- Mg2Ag7Sn2 (C2/m): r2SCAN meta-GGA density of electronic states at εF 0.26 per eV per atom
- AlAuSc (Pnma, orthorhombic): r2SCAN meta-GGA density of electronic states at εF 0.52 per eV per atom
- NbHf2ScN4 (P2/m, monoclinic): r2SCAN meta-GGA density of electronic states at εF 0.32 per eV per atom
- SnCa7Ge2N2 (Cmmm, orthorhombic): r2SCAN meta-GGA density of electronic states at εF 0.19 per eV per atom